DFT results

FeSb₂ (space group #58) by r2SCAN -> total magnetic moment per atom 0.1 μ_B/atom
CaRuO₄ (space group #2) by HSE06 -> total magnetic moment per atom 0.0 μ_B/atom
La₄MgMo₂O₁₂ (space group #148) by HSE06 -> total magnetic moment per atom 0.0 μ_B/atom
TiV3O9 (space group C2/m) by r2SCAN+U (remark: the magnetic order is undecided) -> total magnetic moment per atom 0.1 μ_B/atom
RuO2 (space group P42/mnm) by r2SCAN -> total magnetic moment per atom 0.0 μ_B/atom
FeVMoO₇ (space group #2) by r2SCAN+U -> total magnetic moment per atom 0.0 μ_B/atom
Mg₄CdSe₅ (space group #160) by HSE06 -> total magnetic moment per atom 0.0 μ_B/atom
Sr₂CuSeO₆ (space group #12) by HSE06 -> total magnetic moment per atom 0.0 μ_B/atom
HfTi₃N₄ (space group #65) by r2SCAN -> total magnetic moment per atom 0.0 μ_B/atom
YMgCu4 (space group F-43m) by r2SCAN -> total magnetic moment per atom 0.0 μ_B/atom
Er₃Ag₃Ga₈ (space group #71) by r2SCAN (remark: 4f moments left out) -> total magnetic moment per atom 0.0 μ_B/atom
Cu₃(AsO₄)₂ (space group #2) by r2SCAN+U -> total magnetic moment per atom 0.0 μ_B/atom
BiV₅O₁₀ (space group #1) by r2SCAN+U -> total magnetic moment per atom 0.4 μ_B/atom
Ti₂SnO₆ (space group #136) by r2SCAN+U+rVV10 -> total magnetic moment per atom 0.0 μ_B/atom
Rb₂AgVCl₆ (space group #164) by HSE06 (remark: the magnetic order is undecided) -> total magnetic moment per atom 0.0 μ_B/atom
AgInTeSe (space group #24) by r2SCAN+rVV10 -> total magnetic moment per atom 0.0 μ_B/atom